Computed values

The (10-10) face of hexagonal Zr3Rh2AuAl3 in P-62m (12.5 Å thick film) was studied in MS-B86bl (remark: doubtful: it includes the strain energy of another functional's geometry), where its surface energy per unit area equals 2.07 J m⁻².
Within r2SCAN, the (110) face of wolframite-type magnesium molybdate (7.2 Å thick film) is found to have a surface energy per unit area of 0.82 J m⁻².
Within rigid-ion Morse (force field), the (001) surface of clinopyroxene CaZnGe2O6 in C2/c (5.2 Å film) is found to have a surface energy per unit area of 1.19 J m⁻².
The (111) face of cubic PuRh3 in Pm-3m (6.8 Å thick film) was studied in PET-OMat-S (machine-learned potential), where its surface energy per unit area equals 1.85 J m⁻².
The (11-20) face of trigonal Ta4Al2CN in P-3m1 (4.5 Å thick film) was studied in PBEsol, where its surface energy per unit area equals 2.69 J m⁻².
The (10-10) face of hexagonal TaMoSi in P-62m (6.0 Å thick film) was studied in HSE06 (remark: doubtful: it includes the strain energy of another functional's geometry), where its surface energy per unit area equals 3.05 J m⁻².
Within r²SCAN+SOC, the (110) face of orthorhombic HfAs in Cmcm (10.0 Å thick film) (remark: doubtful: it includes the strain energy of another functional's geometry) is found to have a surface energy per unit area of 1.60 J m⁻².
Within r2SCAN, the (110) surface of TaNbWMo in F-43m (4.5 Å film) is found to have a surface energy per unit area of 2.93 J m⁻².
The (100) face of tetragonal Nb6NiCu in I4/mmm (11.6 Å thick film) was studied in N12 (remark: doubtful: it includes the strain energy of another functional's geometry), where its surface energy per unit area equals 2.33 J m⁻².
Within r2SCAN, the (101) surface of Ti4VGa5 in P4/mmm (8.1 Å film) (remark: doubtful) is found to have a surface energy per unit area of 1.88 J m⁻².
The (001) face of tetragonal Ta2WO6 in P42/mnm (4.2 Å thick film) was studied in r2SCAN, where its surface energy per unit area equals 2.07 J m⁻².
The (100) face of tetragonal Zr3Ir in I-42m (13.3 Å thick film) was studied in HSE06 (remark: doubtful: it includes the strain energy of another functional's geometry), where its surface energy per unit area equals 2.01 J m⁻².